DFT results

r²SCAN+rVV10 predicts that the band of the bend of SiH bonded to three Si (6 modes per cell) at the reacting site before the step SiH2Cl* → SiH* + HCl(g) (at two bonded surface atoms (Si-SiH2Cl and Si-H)) on H-terminated Si(110) (apart from the reaction site) (cell covering 1.3 square nanometres) has an intensity-weighted band center in the harmonic approximation of 631 cm⁻¹ and an ω<sub>harm</sub> (D in place of H) of 472 cm⁻¹. PBEsol gives the band of the antisymmetric Si-O stretch of O bonded to two Si (one mode per cell) at the reacting site after the step O-H* + SiMe3Cl → O-SiMe2Cl* + CH4 on a-SiO<sub>2</sub> surface at a coverage of 4.1 OH/nm² (cell covering 1.5 square nanometres) (remark: such values missed their lab check in r2SCAN+rVV10; one small patch, and a learned potential made the glass; the product may have lower forms) a ν̃_harm of 1118 cm⁻¹.